With r2SCAN meta-GGA, we obtain for Cs2(UO2)2(SeO4)3 in P-421m a distance to the next valence band of 0.00 eV.

Calculations on Mg$_{13}$Ga$_{3}$ in Amm2 with r2SCAN meta-GGA yield a unscreened plasma energy of free electrons of 4.50 eV, a least unscreened plasma energy over polarisations of 4.33 eV, a lowest plasmon of 11.80 eV, a plasmonic quality −ε1/ε2 at 633 nm of 2.0, a sunlight absorbed by an opaque piece of 14 % and a daylight through a 10 nm film of 18 %.